| compound | symmetry | functional | elastic shear modulus [GPa] | E [GPa] |
|---|---|---|---|---|
| trigonal PbNb6S8 | P-3, trigonal | GGA-PBEsol | 67 | 169 |